Simulation summary

formula; symmetry; functional; result
tetragonal TiNb₅Pt₂; P4̄m2, no. 115; r²SCAN; "interband ε2 at 0.5 eV 122; interband ε2 at 0.75 eV 79; interband ε2 at 1 eV 59; interband ε2 at 1.25 eV 55; interband ε2 at 1.5 eV 46; interband ε2 at 2 eV 37"
monoclinic Hf₂CoSi₂; C2/m, no. 12; r²SCAN; "normalized volume derivative of the magnetic moment, (V/M)(dM/dV) 2.68; hydrostatic bulk modulus 173 GPa"